Simulation summary

At the DD-r²SCAN level, Ag on Zn's site next to F on O's site in wurtzite ZnO [P63mc] (in its lowest form at each charge) (remark: not checked against measurements) shows a relaxation volume (charge 0) of 10.4 Å³, a slope of the formation energy with tensile biaxial strain in the (001) plane (charge 0) of -102 meV/%, a slope of the formation energy with tensile strain under uniaxial stress along [100] (charge 0, minimum over orientations) of -29 meV/% and a slope of the formation energy with tensile strain under uniaxial stress along [100] (charge 0, maximum over orientations) of -27 meV/%.
At the HSEsol level, the Al(Si)-Hᵢ complex in low quartz (silica) (most stable geometry for each charge state) (remark: not checked against measurements) shows a relaxation volume (charge +1, Fermi level at the valence band top) of 12.3 Å³ and a relaxation volume (charge +1, Fermi level at the conduction band bottom) of 28.9 Å³.
According to r²SCAN, a Pt(Ga) center in zinc blende gallium arsenide [F4̄3m] (most stable geometry for each charge state) (remark: the spin is unsure) has a relaxation volume (charge -1, Fermi level at the valence band top) of 0.0 Å³, a relaxation volume (charge -1, Fermi level at the conduction band bottom) of -17.7 Å³, a slope of the formation energy with tensile biaxial strain in the (001) plane (charge -1, Fermi level at the valence band top, minimum over orientations) of -38 meV/%, a slope of the formation energy with tensile biaxial strain in the (001) plane (charge -1, Fermi level at the valence band top, maximum over orientations) of 19 meV/%, a slope of the formation energy with tensile strain under uniaxial stress along [110] (charge -1, Fermi level at the valence band top, minimum over orientations) of -57 meV/% and a slope of the formation energy with tensile strain under uniaxial stress along [110] (charge -1, Fermi level at the valence band top, maximum over orientations) of 19 meV/%.
At the DD-r²SCAN level, the O(As)-Si(Al) complex in zinc blende aluminum arsenide [F4̄3m] (most stable geometry for each charge state) (remark: not checked against measurements) shows a relaxation volume (charge +1, Fermi level at the valence band top) of -23.7 Å³, a relaxation volume (charge +1, Fermi level at the conduction band bottom) of -26.6 Å³, a slope of the formation energy with tensile biaxial strain in the (001) plane (charge +1, Fermi level at the valence band top) of 121 meV/%, a slope of the formation energy with tensile strain under uniaxial stress along [110] (charge +1, Fermi level at the valence band top, minimum over orientations) of -2 meV/% and a slope of the formation energy with tensile strain under uniaxial stress along [110] (charge +1, Fermi level at the valence band top, maximum over orientations) of 121 meV/%.
According to HSE06, the Sn(In)-V(P) complex in zinc blende indium phosphide (most stable geometry for each charge state) has a relaxation volume (charge 0) of -13.3 Å³, a slope of the formation energy with tensile biaxial strain in the (001) plane (charge 0, minimum over orientations) of 9 meV/%, a slope of the formation energy with tensile biaxial strain in the (001) plane (charge 0, maximum over orientations) of 142 meV/%, a slope of the formation energy with tensile strain under uniaxial stress along [110] (charge 0, minimum over orientations) of -21 meV/% and a slope of the formation energy with tensile strain under uniaxial stress along [110] (charge 0, maximum over orientations) of 124 meV/%.
According to RPBE, the Ni(Ta)-V(Ta) complex in B1 tantalum carbide (at the energy minimum of the migration path) (remark: a rival form or path lies close; not checked against measurements) has a relaxation volume of -3.0 Å³.
At the r²SCAN level, P migration by the interstitial mechanism in VSi2 [P6222] (on the way P takes a site of Si and pushes that atom out, at the highest saddle for diffusion in three dimensions, P next to 5 Si and 5 V, host Si displaced off the lattice sites) (remark: rough, from a coarse k-mesh) shows a relaxation volume of 19.5 Å³.
At the r²SCAN level, Nb on Hf's site next to S on O's site in monoclinic HfO2 [P21/c] (in its lowest form at each charge) (remark: not checked against measurements) shows a relaxation volume (charge +1, Fermi level at the valence band top) of -0.3 Å³, a relaxation volume (charge +1, Fermi level at the conduction band bottom) of 0.6 Å³, a slope of the formation energy with tensile biaxial strain in the (001) plane (charge +1, Fermi level at the valence band top) of -187 meV/% and a slope of the formation energy with tensile strain under uniaxial stress along [100] (charge +1, Fermi level at the valence band top) of 44 meV/%.
At the r²SCAN level, N at a vacancy of Au near Au on Al's site in AuAl [P2₁/m] (replacing one 2e Al atom whose nearest neighbor is Au at 2.59 Å, cell with β = 92°) (remark: may depend on the cell's size; probably only metastable against splitting into two defects) shows a relaxation volume (240-site supercell) of -1.1 Å³, a distance from the defect atom to the nearest Al atom of 1.85 Å and a Bader charge of the N defect atom of -2.18 e.
At the DD-r²SCAN level, a Hg(Sn) center in tetragonal rutile tin dioxide (most stable geometry for each charge state) (remark: not checked against measurements) shows a relaxation volume (charge 0) of 4.2 Å³.
According to r²SCAN, a Ti(Al) center in rhombohedral LAO [R3̄c] (most stable geometry for each charge state) (remark: rough, as the host's stress is far from linear; not checked against measurements) has a relaxation volume (charge 0) of 8.6 Å³.
According to r²SCAN, chlorine hopping between interstitial positions in niobium diboride (NbB₂) [P6/mmm] (rate-limiting transition state for 3D diffusion, Cl with 2 B and 2 Nb neighbors) (remark: the real crystal is probably full of vacancies, unlike this ideal one; rough, from a coarse k-mesh) has a relaxation volume of 24.6 Å³.